{"formula": "(001) Ni5CuP4 surface", "sg": "I-4m2", "case": "slab: large", "xc": "learned potential, on a structure that it relaxed and DFT didn't", "MLIP adsorption energy of H (MLIP-relaxed structure, no DFT relaxation) [eV]": -0.47, "MLIP adsorption energy of S (MLIP-relaxed structure, no DFT relaxation) [eV]": -0.37, "adsorption energy of H relative to that of S from a machine-learned potential, on a structure relaxed with that potential rather than DFT [eV]": -0.10}
{"formula": "(010) PdPtHg2 surface", "sg": "Cmcm", "case": "slab: large", "xc": "learned potential, on a structure that it relaxed and DFT didn't", "MLIP adsorption energy of H (MLIP-relaxed structure, no DFT relaxation) [eV]": -0.29, "MLIP adsorption energy of S (MLIP-relaxed structure, no DFT relaxation) [eV]": -0.56, "adsorption energy of H relative to that of S from a machine-learned potential, on a structure relaxed with that potential rather than DFT [eV]": 0.27}
{"formula": "(001) GaV2O4 surface", "sg": "I4_1/amd", "case": "slab: large", "xc": "learned potential, on a structure that it relaxed and DFT didn't", "MLIP adsorption energy of H (MLIP-relaxed structure, no DFT relaxation) [eV]": 0.35}
{"formula": "(11-3) NiPt6Zn2 surface", "sg": "C2/m", "case": "slab: large", "xc": "learned potential, on a structure that it relaxed and DFT didn't", "MLIP adsorption energy of H (MLIP-relaxed structure, no DFT relaxation) [eV]": -0.60, "MLIP adsorption energy of O (MLIP-relaxed structure, no DFT relaxation) [eV]": 0.74, "adsorption energy of H relative to that of O from a machine-learned potential, on a structure relaxed with that potential rather than DFT [eV]": -1.34}
{"formula": "Y4CuTe3", "sg": "Pm-3m", "case": "(100) surface, slab: large", "xc": "learned potential, on a structure that it relaxed and DFT didn't", "MLIP adsorption energy of H (MLIP-relaxed structure, no DFT relaxation) [eV]": -0.79, "MLIP adsorption energy of S (MLIP-relaxed structure, no DFT relaxation) [eV]": -2.93, "adsorption energy of H relative to that of S from a machine-learned potential, on a structure relaxed with that potential rather than DFT [eV]": 2.14}
{"formula": "(001) Pd8Zr33N30 surface", "sg": "P-1", "case": "slab: large", "xc": "learned potential, on a structure that it relaxed and DFT didn't", "MLIP adsorption energy of H (MLIP-relaxed structure, no DFT relaxation) [eV]": -0.23, "E_ads of OH (MLIP energy and geometry, no DFT relaxation) [eV]": 0.93, "adsorption energy difference (H minus OH) from a machine-learning interatomic potential at its own optimized geometry without DFT reoptimization [eV]": -1.16}
{"formula": "ScAu2Ga", "sg": "Cmcm", "case": "(010) surface, slab: large", "xc": "learned potential, on a structure that it relaxed and DFT didn't", "MLIP adsorption energy of H (MLIP-relaxed structure, no DFT relaxation) [eV]": -0.25, "MLIP adsorption energy of S (MLIP-relaxed structure, no DFT relaxation) [eV]": -1.35, "adsorption energy of H relative to that of S from a machine-learned potential, on a structure relaxed with that potential rather than DFT [eV]": 1.11}
{"formula": "Hf2TaC3", "sg": "Immm", "case": "(001) surface", "xc": "learned potential, on a structure that it relaxed and DFT didn't", "MLIP adsorption energy of H (MLIP-relaxed structure, no DFT relaxation) [eV]": -0.01}